DFT results

With LDA, we obtain for Pb substituting for Ga (PbGa) (6-fold site) in ordered In0.5Ga0.5Sb (space group Cm) (substituted fraction x = 1/8) (remark: doubtful: it includes the strain energy of another functional's geometry) a substitution energy of 0.10 eV.
With PBE, we obtain for O substituting for N (ON) (4-fold site) in AlBN2 (space group Pm) (substituted fraction x = 1/16) (remark: doubtful: it includes the strain energy of another functional's geometry) a substitution energy of -0.75 eV.
With PBEsol, we obtain for W substituting for Ta (WTa) in N3Nb2Ta (space group P-6m2) (substituted fraction x = 1/4) a substitution energy of 1.54 eV.
Calculations on Te substituting for Se (TeSe) (site 1 of 5) in ordered Hf0.6Zr0.4Se2 (space group P-3m1) (substituted fraction x = 1/30) with PBE+D3(BJ) yield a substitution energy of 0.84 eV.
Calculations on Cd substituting for In (CdIn) in indium(II) selenide (space group Pnnm) (substituted fraction x = 1/16) with MACE-MPA-0 (machine-learned potential) (remark: doubtful: it relaxed to a cell whose proportions differ from the given one's by over 8%) yield a substitution energy of 0.34 eV.
With PBE, we obtain for Cd substituting for Au in AuCu3Sn4 (space group C2/m) (1 in 4) a substitution energy of 0.88 eV.
With LAK, we obtain for Ge substituting for Ga (GeGa) (site 2 of 2) in ordered Ga0.5Al0.5N (space group P3m1) (substituted fraction x = 1/8) (remark: doubtful: it includes the strain energy of another functional's geometry) a substitution energy of 3.22 eV.
With PET-OMAD-S (machine-learned potential), we obtain for a substitutional Au dopant (AuRh) in fcc metallic rhodium (substituted fraction x = 1/27) a substitution energy of 0.59 eV.
With PBEsol, we obtain for Y substituting for Ce (YCe) in CeLaRu4 (space group F-43m) (substituted fraction x = 1/4) a substitution energy of 0.07 eV.
With PBE, we obtain for Hf substituting for Ti (HfTi) in C2SiTi (space group R3m) (-1% biaxial strain in the (0001) plane (indexed on the ordered cell), 1 in 16) (remark: doubtful: it includes the strain energy of another functional's geometry) a substitution energy of 0.34 eV.
Calculations on O substituting for N (ON) in layered hexagonal aluminium nitride (substituted fraction x = 1/24) with SCAN (remark: doubtful: it includes the strain energy of another functional's geometry) yield a substitution energy of 0.74 eV.
Calculations on Cd substituting for Ir (CdIr) in GeIrLa (space group I41md) (substituted fraction x = 1/10) with r²SCAN+rVV10 (remark: doubtful: it includes the strain energy of another functional's geometry) yield a substitution energy of 0.98 eV.
Calculations on Ta substituting for Ru in KLaRu2O6 (space group Amm2) (1 in 6) with PBE (remark: doubtful: it includes the strain energy of another functional's geometry) yield a substitution energy of -6.19 eV.
With PBE+D3(BJ), we obtain for In substituting for Ta (InTa) in ordered Ta0.5Nb0.5S0.5Se1.5 (space group P3m1) (substituted fraction x = 1/4) a substitution energy of 3.16 eV.
Calculations on Ag substituting for Cu in CuZnAl4 (space group I422) (1 in 4) with PET-OMat-S (machine-learned potential) yield a substitution energy of 0.61 eV.
Calculations on Ga substituting for Si in NaAlSi (space group P4/nmm) (1 in 8) with optB86b-vdW (remark: doubtful: it includes the strain energy of another functional's geometry) yield a substitution energy of 0.15 eV.